First-principles data

* 3C-carborundum (#216), Fe(Si) defect, 3C polytype, charge 0, spin 2, about C3v symmetry, nucleus: Si with 4 C at 1.88 to 1.90 Å, 3.09 Å from the atom with the most spin, mean of 3 alike: DD-PBE0 on HSE06 geometries (remark: may be spin-contaminated; the isotropic part lacks core polarization) ²⁹Si isotropic hyperfine coupling constant -8.49 MHz, ²⁹Si anisotropic HFCC A_aniso (A∥ = A_iso + 2A_aniso) -0.76 MHz
* c-elemental silicon, Au(Si)-Mn(i), charge -1, spin 5/2, about C3v symmetry, nucleus: Si with 4 Si at 2.36 Å, 4.51 Å from the atom with the most spin, mean of 3 alike: r²SCAN on HSE06 geometries (remark: sensitive to the k-mesh; the isotropic part lacks core polarization) ²⁹Si isotropic hyperfine coupling constant -2.44 MHz, ²⁹Si anisotropic HFCC A_aniso (A∥ = A_iso + 2A_aniso) -0.19 MHz